Computed values

Crystal; Space group; Case; Functional; Result
Zr2S; P63/mmc; point defect Mo_Zr, 1 in 16; r²SCAN; "unit-cell parameter a 3.419 Å; length of lattice vector c 11.88 Å; mean dopant–neighbour distance over the 3 closest atoms 2.503 Å; relative change in mean atomic volume -1.932 %"
Cd6S5Se; Pmmm; -; r²SCAN; "unit-cell parameter a 3.882 Å; lattice parameter b 5.496 Å; length of lattice vector c 11.65 Å"